When Mg$_2$SiGeAs$_4$ in #82 is calculated with MACE-MPA-0 (machine-learned potential) (remark: without LO-TO splitting), the top zone-centre optical mode is 359 cm-1.
We ran PBEsol on Lu$_3$TlC in #221 (with the lattice vectors of La$_3$TlC) and found that its average nearest-neighbour interatomic distance is 2.795 Å and its mean bond length between the Lu site and its 2 nearest neighbours is 2.581 Å.
When Ag$_4$BrCl$_3$ in #38 is calculated with LDA (remark: doubtful: it includes the strain energy of another functional's geometry), the AgCl–AgBr mixing energy (P42/mnm endmembers as reference) is 1.847 meV atom⁻¹.
When OsSi4As4 in P1 is calculated with PBEsol (remark: without LO-TO splitting), the top zone-centre optical mode is 450 cm-1.
When TiNb$_3$ in #123 is calculated with SG4, the K$_0$ is 165 GPa.
When Cs2KRbAu4Se4 in Imm2 (+2% uniaxial strain along [100], other dimensions held) is calculated with r2SCAN, the one-third of the trace of the high-frequency dielectric tensor is 4.264 and the directionally averaged long-wavelength refractive index is 2.065.
When TaWNiCu in #47 is calculated with HSE06, the transverse sound velocity v$_t$ of the polycrystalline aggregate is 2.273 km s⁻¹ and the elastic Debye temperature θ$_D$ is 316.5 K.
When GaAl3P2As2 in R3m is calculated with N12, the volume per atom is 21.0 A^3/atom.
We ran PBEsol on ScGaAl$_2$N$_4$ in #8 and found that its transverse sound velocity v$_t$ of the polycrystalline aggregate is 4.433 km s⁻¹ and its elastic Debye temperature θ$_D$ is 651.7 K.
We ran EAM (force field) on Ni$_7$Al in #139 and found that its K$_0$ is 177 GPa.
When Cd$_3$Hg$_5$S$_6$Se$_2$ in #156 is calculated with Stillinger-Weber (force field), the volume per atom is 25.7 A^3/atom.
When KLi$_4$NBr$_2$ in #166 is calculated with HSE06 (remark: without LO-TO splitting), the top zone-centre optical mode is 699 cm-1.
When B$_2$ClBr$_5$ in #6 (pressure: 8 GPa) is calculated with HSE06+D3, the theoretical electronic band gap is 4.09 eV.
We ran WC on MgHgSi$_2$As$_4$ in #82 and found that its harmonic mean of the directional hole effective masses is 0.152 m_0.
When ordered HfS0.5Se0.5Te in P3m1 is calculated with rVV10, the formation energy from the elements is -1.11 eV atom⁻¹.
When Ru$_4$Al$_3$Ge in #47 is calculated with PBEsol (remark: without LO-TO splitting), the top zone-centre optical mode is 355 cm-1.